Calculated properties

According to binary-encounter-Bethe (BEB) theory on G0W0 levels//ωB97X-D3(BJ), gaseous Mo(PF3) (name: (trifluorophosphine)molybdenum) (remark: not checked against measurements; a ground state's spin is unsure) has a total cross section for ionization by electron impact at 50 eV of 13.0 Å², a total cross section for ionization by electron impact at 70 eV of 13.8 Å², a total cross section for ionization by electron impact at 100 eV of 13.7 Å², a total cross section for ionization by electron impact at 200 eV of 11.3 Å², a total cross section for ionization by electron impact at 500 eV of 6.95 Å² and a total cross section for ionization by electron impact at 1000 eV of 4.30 Å².
At the HSE06 on r2SCAN geometries level, an O atom (bonded to 3 In at 2.09 to 2.16 Å) in amorphous In-Ga-Zn oxide (In:Ga:Zn = 3:2:1) (defect-free, quenched sample 4) (remark: such values missed their lab check; a learned potential made the glass) shows a ¹⁷O QCC (C_Q) of 3.31 MHz.
At the G0W0@ωB97X-D3(BJ)//ωB97X-D3(BJ) level, gaseous CF4 (name: carbon tetrafluoride) shows a vertical ionization energy from occupied level 1 (counted from the HOMO, degenerate levels as one) of 16.4 eV, a vertical ionization energy from occupied level 2 (counted from the HOMO, degenerate levels as one) of 17.5 eV and a vertical ionization energy from occupied level 3 (counted from the HOMO, degenerate levels as one) of 18.4 eV.
At the transition-state theory on PBEsol level, a single Ru adatom on Cu(111) with Co in a quarter of its top layer (remark: not checked against measurements; a lower site may have been missed; the added element's arrangement is assumed; the prefactor is assumed, and may be tenfold off) shows a per-path rate constant for adatom exchange with a surface atom at 25 °C of 1.7e-08 s⁻¹, a per-path rate constant for adatom exchange with a surface atom at 100 °C of 0.00017 s⁻¹, a per-path rate constant for adatom exchange with a surface atom at 250 °C of 6.3 s⁻¹ and a per-path rate constant for adatom exchange with a surface atom at 400 °C of 2100 s⁻¹.
At the r2SCAN on HSE06 geometries level, the N–Ge complex (N_O–Ge_Y) in cubic yttrium oxide (Ia-3) (charge +3, spin 1/2, on the Y site with 6 O at a mean 2.28 Å, about C1 symmetry, nucleus: O with 1 Ge at 1.93 Å and 3 Y at 2.35 to 2.40 Å, 2.93 Å from the atom with the most spin) (remark: in a test radical the isotropic part was over 25% off the all-electron value) shows an a_iso(¹⁷O) of -4.77 MHz and a ¹⁷O dipolar hyperfine coupling T (A∥ = a_iso + 2T) of -2.71 MHz.
At the rev-vdW-DF2 level, the TS for inward diffusion of S at Ru(0001) (1.7 S atoms/nm², between its most stable site on the surface and that 2.15 to 4.3 Å deep) (remark: the saddle leads to a state with a displaced host atom) shows a greatest distance moved by a host atom of 0.64 angstrom and an energy penalty for host lattice deformation of 3.91 eV.
At the r2SCAN level, an O vacancy close to an interface in the HfO2:Al/SiO2/Si(001) stack (0.8 Å into the amorphous SiO2 from interface 2, the first interface of SiO2 with HfO2, total charge 0, reaction: Si-Si + HF → Si-F + H-Si) (remark: one path at one site in one model; may include a change elsewhere in the stack; only H's modes are counted, with one too many at the saddle; not checked against measurements) shows a zero-point energy of the transition state minus that of the reactant state, with hydrogen of -0.036 eV, a zero-point correction to the forward migration or reaction barrier for ²H of -0.026 eV, a zero-point contribution to the barrier of the back reaction with hydrogen of 0.008 eV, a zero-point energy correction to the reverse barrier for deuterium of 0.005 eV, a ZPE correction to the reaction energy (H) of -0.044 eV and a reaction ZPE change, products minus reactants, with D of -0.031 eV.
At the r2SCAN on HSE06 geometries level, the Ge–C complex (Ge_Si–C_Si) in beta-silicon nitride (charge -1, spin 1/2, about C1 symmetry) shows a sum of C atomic spin populations of 0.62 electrons, a sum of Ge atomic spin populations of 0.05 electrons, a sum of N atomic spin populations of 0.20 electrons and a sum of Si atomic spin populations of 0.13 electrons.
According to r2SCAN-D4//ωB97X-D3(BJ), an intermediate of the gas-phase reaction Ru(C2H5)Cp(CO)2 + Si(O)(OSiH3)2 → Ru(OSi(OSiH3)2(CH2CH3))Cp(CO)2 (singlet, in which the incoming O or N is bound to a CO's carbon; second reactant: a molecular model of a silanone, which is an Si=O; surface modeled: silica) (remark: not checked against measurements) has an enthalpy relative to the separated reactants at 298 K of -111.6 kJ/mol.
According to r2SCAN, Nd-substituted polar orthorhombic HfO2 with Nd on 6.25% of cation sites and 1.56% of the O sites vacant to compensate it (clamped to the polar phase's (111) plane at +2% biaxial strain, in its own lowest orientation, one quasi-random Hf30Nd2O63 cell) (remark: not checked against measurements) has a shortest pseudocubic lattice parameter of 5.100 angstrom, an intermediate-length cell edge in the pseudocubic setting of 5.129 angstrom and a longest pseudocubic lattice constant of 5.321 angstrom.
At the rev-vdW-DF2 level, the band of the antisymmetric Si-Cl stretch of Cl bonded to Si (3 modes per cell) at the reacting site before the step O-H* + O-Si(SiCl3)Cl2* → (O)2Si(SiCl3)Cl* + HCl (earlier: Si2Cl6 binds at O-H and loses Cl as HCl; SiCl3 = trichlorosilyl) on InGaZnO4 (amorphous, surface OH: 6.9 nm⁻²) (1.2 nm² cell) (remark: such values missed their lab check in r2SCAN+rVV10; one small patch, and a learned potential made the glass) shows an ω_harm (intensity-weighted mean) of 549 cm^-1.
According to HSE06 on r2SCAN geometries, a Zn atom (bonded to 4 O; 2.95 Å from the defect) at an O vacancy (charge +2; the missing O was bonded to 1 Ga and 3 Zn; nearest metals Zn at 2.1 Å, Zn at 2.3 Å, Ga at 2.9 Å, Zn at 2.9 Å and Zn at 3.4 Å) in In-Ga-Zn oxide (amorphous, 1:1:2 metal atomic ratio) (remark: such values missed their lab check; a learned potential made the glass; the sign means little, as η is near 1) has a QCC C_Q for Zn-67 of -28.4 MHz.
According to r2SCAN+rVV10, a surface Mo atom (bonded to 10 Mo, and to Cl of the adsorbate; level with the adsorbate-free surface's top heavy atom; one of 10 alike) beside reacted WCl6 (split into Cl2W (on Mo) and 4 × Cl (on Mo)) on adsorbate-free Mo (110) facet (coverage 0.89 per nm²) (remark: other products may be lower) has a shortest Mo-Mo bond distance of 2.62 angstrom, a maximum bond distance r_max(Mo–Mo) of 3.18 angstrom and a molybdenum–chlorine bond distance to the adsorbate of 2.45 angstrom.
According to r2SCAN on r2SCAN+rVV10 geometries, an unsupported 8-cation-layer ZrO2 (210) slab cleaved from the antipolar Pbca phase (indexed on a 10.1 × 5.3 × 5.1 Å cell, with 6 H2O taken up on each face per 74 Å² cell) (remark: the same calculation in r2SCAN+rVV10 missed its lab check) has a surface energy γ (mean of both faces, relative to the crystal and free H2O at 0 K) of -0.33 J m⁻² and an E_ads per H2O on the clean slab (negative if exothermic) of -1.516 eV.
According to r2SCAN, interstitial H near the interface of ZrO2/SiO2 on Si(001) (2.0 Å into the amorphous ZrO2 from interface 3, the second interface of SiO2 with ZrO2, bonded to 1 O at charge +1, bonded to 2 Zr at charge -1, Fermi level at the VBM of Si, against H2 molecules) (remark: one site in one model; not converged with the cell's size; its depth differs with its charge; not checked against measurements) has a defect formation energy in charge state -1 of 0.48 eV.
According to r2SCAN ΔSCF on HSE06 geometries, an O atom (bonded to 2 Ga at 1.83 to 1.85 Å and 1 Zn at 2.11 Å; 2.6 Å from the defect's centre; 3.2 Å into the amorphous InGaZnO4 from the interface) at an O vacancy with 2 N in place of 2 O beside it (charge +6; 4.0 Å into the amorphous InGaZnO4 from the interface) in a stack of amorphous InGaZnO4 with an amorphous SiO2 overlayer (model #2) (remark: atoms' shifts narrowly missed their lab check; one small model of the interface; includes a wider rearrangement of the stack; an unsure alignment; atoms move off their sites; the defect has rebonded away from its first site) has a ΔBE (O 1s, same atom, with defect minus without) of 1.90 eV.